We ran optB88-vdW//r2SCAN+rVV10 on the reaction O-H* + MoCl5 → O-MoCl4* + HCl at a full inhibitor layer of (3-aminopropyl)triethoxysilane (bound by APTES + H* → SiC7H18NO2* + C2H6O; 1.4 per nm²) on amorphous SiO2 with 4.1 OH per 100 Å² of surface (1.45 nm² supercell) (remark: not checked against measurements; an unconfirmed saddle; one patch of a glass that a learned potential made; the slab has a lower form) and found that its ETS − E(separated reactants) is 0.05 eV, its activation barrier from the adsorbed state is 0.92 eV and its shift of the transition-state energy by the inhibitor, inhibited less uninhibited surface, each at its best site is 0.67 eV.